DFT results

Calculations on a substitutional Cu impurity at the C site in 3C-silicon carbide [F-43m, No. 216] with DFT-HSE06 (remark: less sure for a partly filled d or f shell; a charge may not be stable; this method missed its lab check) yield a trap level Et − Ev (+3/+2) of 1.19 eV and a trap depth Ec − Et (+3/+2) of 1.04 eV.
Calculations on the gas-phase dissociation AlBr3(thf) → AlBr3 + THF (thf: tetrahydrofuran) with PBE0-D3(BJ)//ωB97X-D3(BJ) (remark: not checked against measurements) yield a dissociation energy at 0 K of 1.52 eV.
With CCSD(T)//ωB97X-D3(BJ), we obtain for the gas-phase dissociative electron attachment e⁻ + SnMe3(vinyl) → SnMe3 + C2H3⁻ (remark: not checked against measurements) a 0 K thermochemical threshold energy of 2.70 eV.
Calculations on the gas-phase reaction SnCl2(OH2) → SnCl2 + H2O with a collision-limit estimate on CCSD(T)//PBE0-D3(BJ) (remark: not checked against measurements) yield a log10 k∞ (s⁻¹), upper bound, 200 °C of 10.3, a log10 k∞ (s⁻¹), upper bound, 300 °C of 11.4 and a log10 k∞ (s⁻¹), upper bound, 400 °C of 12.2.
Calculations on the reaction [C2H3O2]* + Ru(EtCp)(dmpd) → dmpd* + [C2H3O2]Ru(EtCp)* (Ru(EtCp)(dmpd) = (2,4-dimethylpentadienyl)(ethylcyclopentadienyl)ruthenium) at a full inhibitor layer of acetic acid (bound by AcOH → C2H3O2* + ½ H2; 5.6 per nm²), less one molecule per cell, on bare (100) face of TiN (1.78 nm² cell, gas at 10 Pa) with transition-state theory on optB88-vdW//r2SCAN+rVV10 (remark: not checked against measurements; from a constrained structure, not a true saddle; with estimated vibrations) yield a log10 of the forward rate constant from the adsorbed state (s⁻¹) at 250 °C of -29.4.
With DFT-PBEsol, we obtain for m-phase ZrO2 (P21/c) with a silicon content of 6.25% of all cations (clamped to the polar phase's (001) plane at -3% biaxial strain, in its own lowest orientation, one quasi-random Zr30Si2O64 cell) (remark: not checked against measurements) a tr(ε^S)/3 (static, relative) of 20.1, a static κ normal to the film at fixed strain, long axis out-of-plane, 2-fold axis in-plane of 16.9, a mean optical dielectric constant of 5.25, a smallest principal value of εr^S (static) of 16.8, a middle principal static relative permittivity at fixed strain of 21.0 and a largest principal static εr at constant strain of 22.4.
Calculations on C2 adsorbed on Mo(110) with an O precoverage of 14.3 nm⁻² (1.12 nm² cell) with RPBE//rev-vdW-DF2 (remark: the same calculation in rev-vdW-DF2 missed its lab check on clean surfaces; the surface itself rearranges; the layer rearranges into a higher form than its reference, and a lower one may exist; an adsorbed atom has sunk below the surface; the search may have missed a lower arrangement of the layer) yield a formation energy referenced to gas-phase CH4 and H2 of 5.44 eV and a coverage-induced change in adsorption energy from the clean surface (positive if weaker) of 3.23 eV.
Calculations on an O vacancy (charge +1; the missing O was bonded to 2 Ga and 1 Zn; nearest metals Ga at 1.8 Å, Ga at 1.8 Å, Zn at 2.4 Å, Ga at 3.9 Å and In at 3.9 Å) in InGaZnO4 (amorphous) with DFT-HSE06 (remark: not checked against measurements; a learned potential made the glass) yield an energy of charge state q minus the mean energy of states q−1 and q+1 (q is never stable when positive) of 1.50 eV.